At the DFT-r2SCAN level, LaTiSbO6 (Pna21) shows a ΔEf of -2.85 eV per atom.
At the r²SCAN+rVV10 level, Sr2In3Bi2 (C2/m) shows a C44 of 10.4 GPa, a C55 of 5.2 GPa, a C66 of 5.5 GPa, a C15 of -7.2 GPa, a C25 of 1.2 GPa and a C35 of 1.6 GPa.
At the r²SCAN+U level, NiCuBaF7 (C2) shows a slope of Eg versus pressure of -19.6 meV/GPa, a calculated slope of Eg versus the natural logarithm of volume of 1.36 eV, a calculated direct-gap volume deformation potential aV of 1.38 eV, a fractional change in magnetic moment per fractional change in volume of 0.03 and a bulk modulus under hydrostatic loading of 69.5 GPa.
According to DFT-r2SCAN, LiEr2S2O8F3 (Pbcn) (remark: 4f levels left out) has an energy above the convex hull of 0.0 meV/atom and a ρ_calc of 5.26 g/cm3.
At the DFT-r2SCAN level, Pt12AgSn3 (P4/mmm) shows a spectral extent of optical hyperbolicity of 0.00 eV and an average imaginary part of the interband relative permittivity (800–2500 nm) of 39.
According to DFT-r2SCAN, Ga4Pt2NiSr (R-3m) has an absorption cross section per unit volume of a small sphere in water from 400 to 700 nm of 23 μm²/μm³ and an absorption cross section per unit volume of a small sphere in water from 700 to 1350 nm of 5.4 μm²/μm³.
According to DFT-r2SCAN, Ag4AuZn4 (I4/mmm) has a DOS at the Fermi level (SOC included) of 0.26 per eV per atom.
At the r²SCAN + spin-orbit coupling level, LiAcO2 (Cmcm) shows a valence-band spin splitting of 0.00 meV, an α (VB spin splitting) of 0.00 eV Å, a SOC-induced conduction-band spin splitting of 0.00 meV and a linear spin-splitting coefficient of the conduction band of 0.00 eV Å.
According to DFT-r2SCAN, Co3Ru (P63/mmc) has a Re(ε) at 633 nm of -5.7 and an imaginary part of the dielectric function at 633 nm of 34.
According to DFT-r2SCAN, Ga3Pu (P63/mmc) has a largest local spin moment inside an integration sphere of 5.00 μB.
At the DFT-r2SCAN level, AgMg6Sc3 (P21/m) shows a main component Vzz of the EFG tensor at Ag of -3.15 ×10²¹ V/m² and an EFG asymmetry (Ag) of 0.50.
At the DFT-HSE06 level, C26H28O2S4 (P-1) shows a calculated band gap of 0.91 eV.
According to DFT-r2SCAN, ZnCuBa2 (Amm2) has a main component Vzz of the EFG tensor at Cu of -3.16 ×10²¹ V/m², an EFG asymmetry (Cu) of 0.93, an unsigned quadrupole coupling constant (QCC) of Cu of 16.8 MHz, a highest-frequency Cu NQR line of 9.56 MHz, a main component Vzz of the EFG tensor at Zn of 4.03 ×10²¹ V/m² and an EFG asymmetry (Zn) of 0.99.
At the r²SCAN+rVV10 level, Y2CeRb3Te6 (C2/m) shows a ΔEf of -1.66 eV per atom.
According to DFT-r2SCAN, SnNi6Fe (P-6m2) has a local magnetic moment on Fe of 3.29 μB.
At the DFT-HSE06 level, MgPoB2O6 (R-3) shows a calculated band gap of 5.12 eV.
At the DFT-r2SCAN level, In2AgBa5 (I4/mcm) shows a 5p orbital population per Ba atom (occupied states) of 6.0, a normalized first moment of the occupied Ba 5p projected density of states about EF of -14.49 eV, a 4d orbital population per Ag atom (occupied states) of 9.9, a normalized first moment of the occupied Ag 4d projected density of states about EF of -4.62 eV, a 5s orbital population per In atom (occupied states) of 1.6 and a normalized first moment of the occupied In 5s projected density of states about EF of -4.98 eV.
According to r²SCAN+rVV10, SnInO2F (P4mm) has a K/μ of 2.58, a longitudinal sound velocity vL of 4.08 km s⁻¹, a sound velocity vT (shear mode) of 2.06 km s⁻¹, an average speed of sound of 2.31 km s⁻¹, a Debye temperature θD of 278 K and a glass limit of κ_lat of 0.74 W/(m·K).
According to DFT-r2SCAN, CuLa2Ge2 (C2/m) has a compression modulus of 71 GPa.
At the r²SCAN+rVV10 level, Ag2MgCl5 (C2/m) shows a VLT (10 nm film) of 84 %, a spectral extent of optical hyperbolicity of 1.49 eV and an average imaginary part of the interband relative permittivity (800–2500 nm) of 0.72.
According to r²SCAN+rVV10 shifted to the HSE06 gap, Sr4SiAs4 (P42/nmc) has a calculated absorption onset relative to the band gap of 0.54 eV, a direct-transition absorption onset at α = 10 × 10⁴ cm⁻¹ of 1.99 eV, an optical absorption coefficient for vertical transitions at a wavelength of 589 nm of 12 per μm and a photovoltaic efficiency limit of a 0.5 μm film from direct optical transitions of 20.0 %.
At the r²SCAN+U shifted to the HSE06 gap level, MoCr2Ba3O9 (P63/mmc) shows an index of refraction at 589 nm for light polarized perpendicular to the c-axis of 2.57 and a c-axis refractive index at 589 nm of 2.66.
According to DFT-r2SCAN, In9Ni2Sr (P6/mmm) has a 3d orbital population per Ni atom (occupied states) of 8.9, a normalized first moment of the occupied Ni 3d projected density of states about EF of -2.24 eV, a 5s orbital population per In atom (occupied states) of 1.2, a normalized first moment of the occupied In 5s projected density of states about EF of -5.70 eV, a 5p orbital population per In atom (occupied states) of 2.1 and a normalized first moment of the occupied In 5p projected density of states about EF of -3.69 eV.
At the DFT-r2SCAN level, TaTiSi2Sb2 (P4mm) shows a Re(ε) at 633 nm of 20 and an imaginary part of the dielectric function at 633 nm of 18.
At the DFT-r2SCAN level, CuRh2Sc (P4/mmm) shows a fractional change in magnetic moment per fractional change in volume of 1.98 and a bulk modulus under hydrostatic loading of 174 GPa.
At the DFT-r2SCAN level, Rh7Sr3P2 (R-3m) shows an unscreened plasma energy of the conduction electrons of 3.40 eV, a smallest principal value of unscreened ħω_p of 2.94 eV, a lowest volume plasmon energy Ep of 21.52 eV, a negative of the ratio of the real to the imaginary part of the permittivity at 633 nm of 0.46, a solar absorptance αs (opaque) of 40 % and a VLT (10 nm film) of 34 %.
According to DFT-r2SCAN, Ba4Cu3O6Se (Im-3m) has an absorption cross section per unit volume of a small sphere in water from 400 to 700 nm of 7.4 μm²/μm³ and an absorption cross section per unit volume of a small sphere in water from 700 to 1350 nm of 15 μm²/μm³.
At the DFT-HSE06 level, CuBaS2 (P4/nmm) shows a calculated band gap of 0.00 eV.
At the DFT-r2SCAN level, TlRb3O3 (P21/c) shows a C46 of 1.5 GPa.
According to DFT-r2SCAN, CaPdAs (I41md) has a ΔEf of -1.06 eV per atom.
According to DFT-r2SCAN, Co6Hf3P5 (Pmmn) has a DOS at the Fermi level (SOC included) of 0.46 per eV per atom and a spin-orbit-corrected cohesive energy E_coh of 5.37 eV per atom.
According to DFT-r2SCAN, SnLiSbS4 (Imma) has an E(VB) − E(VB−1) of 0.06 eV.